First-principles data

GGA-PBE gives CoVSi (space group Pnma, #62) (ε_biax = -1% in the (100) plane) a density of states within about 0.4 eV of the Fermi level of 0.760 states/eV per atom, an energy relative to the unstrained cell of 3.092 meV/atom and a mean in-plane stress, positive in tension of -4.049 GPa. LDA gives SbNbC2 (space group P63mc, #186) (at p = 1 GPa) a volume of 17.2 Å³ per atom. WC gives AlLaO3 (space group P63/mmc, #194) (remark: doubtful: it includes the strain energy of another functional's geometry) an energy relative to the I4/mcm structure of 273.6 meV/atom. GGA-PBEsol predicts that ordered Ta1.5Nb0.5O5 (space group Amm2, #38) (ε_biax = -2.4% in the (001) plane) has a lattice constant a of 6.960 Å, a lattice constant b of 6.974 Å, a lattice constant c of 9.626 Å, a density of 5.657 g/cm³, a mean distance to the nearest neighbour of 1.859 Å and a longest distance from O to its first shell of neighbours of 1.976 Å. SevenNet-l3i5 (machine-learned potential) predicts that D023 Al3Zr (space group I4/mmm, #139) (ε_biax = +1% in the (001) plane) has an energy relative to the unstrained cell of 1.687 meV/atom and a mean in-plane stress, positive in tension of 1.483 GPa. PET-OMAD-S (machine-learned potential) predicts that MgCaTe4 (space group P21/c, #14) has a bulk modulus of 35 GPa. GGA-PBEsol predicts that Zn3CdMg2S6 (space group P3m1, #156) has a hole mass (harmonic mean over directions) of 0.584 m_e. Experiment gives unstrained Ni2La (phase not stated) a band gap of 0 eV (a metal, no gap). GGA-PBE gives cubic Laves phase Ni2La (ε_biax = +1% in the (110) plane) a theoretical band gap of 0.00 eV. GGA-PBEsol gives Ti3Sr2BaO9 (space group P4/mmm, #123) (+1.6% (001) biaxial strain, out-of-plane dimension fixed) an energy relative to the unstrained cell of 7.773 meV/atom and a mean in-plane stress, positive in tension of 6.490 GPa. GGA-PBE predicts that AgSbOTe (space group P3m1) (remark: doubtful: it includes the strain energy of another functional's geometry) has a formation energy of -0.09 eV per atom. PBE+D3(BJ) predicts that ordered Ga0.75Al0.25Te0.125Se0.875 (space group P3m1, #156) (ε_biax = +0.5% in the (10-10) plane) (remark: doubtful) has an electron effective mass of 0.39 electron masses. GGA-PBEsol predicts that AlGa2SbAs2 (space group P3m1, #156) has a lowest optical phonon at the zone centre (negative if imaginary) of 46.25 cm⁻¹. GGA-PBEsol gives InGa6AlN8 (space group Cm) (-1.5% uniaxial strain along [100]) a volume of 11.6 Å³ per atom. rVV10 gives In2B2N3P (space group P3m1, #156) a density of states within about 0.2 eV of the Fermi level of 0.282 states/eV per atom. Experimentally, unstrained CrN (phase not stated) has an ordered moment of 2.36 μB (for Cr, 4.2 K, low-temperature distorted phase, neutron diffraction). LDA predicts that CrN (space group I4/mmm, #139) (+2.4% (001) biaxial strain, out-of-plane dimension fixed) has a largest spin moment on one atom of 1.686 μB, an energy relative to the unstrained cell of 21.40 meV/atom and a mean in-plane stress, positive in tension of 16.66 GPa. r²SCAN predicts that TiPbY2O6 (space group R32, #155) has a hole mass (harmonic mean over directions) of 4.118 m_e.